the scandium zirconium titanium germanide ScZr4TiGe4 in P4/m, tetragonal was studied in PBEsol, where its bulk modulus B equals 129 GPa.
O2SbSc2 in I4/mmm, tetragonal was studied in HSE06 (remark: doubtful: it includes the strain energy of another functional's geometry), where its E_f equals -2.8 eV per atom.
Within SCAN+rVV10, AgAlBr3F in P1, triclinic is found to have a harmonic mean of the directional hole effective masses of 1.796 m_e.
Within PBEsol, the magnesium cadmium zinc selenide Mg2CdZn2Se5 in I-4m2, tetragonal (+3.6% uniaxial strain along [100], other dimensions held) is found to have an effective mass of electrons of 0.12 m_e.
C24H16 in P21, monoclinic (at 2 GPa) was studied in CHGNet 0.3.0+D3(BJ) (machine-learned potential) (remark: doubtful: it relaxed to a cell whose proportions differ from the given one's by over 8%; without LO-TO splitting), where its highest phonon wavenumber at q = 0 (without LO–TO splitting) equals 3196 1/cm.
Within PBEsol, the Ba-Pb compound BaPb in P63/mmc, hexagonal (remark: doubtful) is found to have an average DOS within approximately ±0.2 eV of the Fermi level of 1.247 states/eV per atom and an average Fermi velocity of 3.596 10⁵ m/s.
tetragonal CuO2Sr was studied in r2SCAN, where its average DOS within approximately ±0.2 eV of the Fermi level equals 0.175 states/eV per atom and its average Fermi velocity equals 6.883 10⁵ m/s.
Within PET-OMat-S (machine-learned potential), Pb2GeSiP4 in I-4 is found to have a V/N of 24 Å³ per atom.